DFT results

Q: What does r2SCAN+rVV10 with HSE06 band edges give for S-site F (F_S) in monoclinic As1 S2 [P2_1, #4] (Wyckoff site 2a, (x, y, z) = (0.32, 0.51, 0.44), atomic chemical potentials minimizing the defect formation energy) (remark: further charges may be stable)?
A: The defect formation energy with EF halfway between the VBM and CBM is 1.11 eV.